monoclinic ScSbSe2 (space group C2/m) was studied in r2SCAN+rVV10, where its volume equals 27.2 Å³/atom. hexagonal Pt3Sc3SiP2 (space group P-62m) was studied in r²SCAN, where its formation energy equals -1.34 eV/atom. LuYVMnC3 (space group Cm) was studied in r²SCAN, where its volume equals 13.6 Å³/atom. Within r²SCAN, monoclinic V2TiC3 (space group C2/m) is found to have a magnetic moment of 0.00 μB/atom. Within HSE06, AgF2 (space group P41212) is found to have a mean altermagnetic splitting in HSE06 of 0.072 eV. Within r²SCAN, the (0001) surface of FeNi7 (space group P-6m2) is found to have a surface energy of 2.07 J/m2. rhombohedral Be4ScC2N (space group R3m) was studied in diffusion Monte Carlo on cohesion (with LDA's fixed nodes), where its cohesive energy by diffusion Monte Carlo equals 5.38 eV per atom. rhombohedral Ni2Co3Fe5 (space group R-3m) was studied in r²SCAN, where its magnetic moment equals 2.21 μB/atom.